Calculations on the K2NiO2(110) surface (I4/mmm) (5.5 Å film) with DFT-HSE06 yield a largest spin moment on one atom of 1.477 μB.

With mBEEF, we obtain for the NaMgCuF6(11-20) surface (P312) (10.3 Å film) (remark: doubtful: the run may have ended in a false, metastable or unconverged electronic or spin state) a largest spin moment on one atom of 1.173 μB.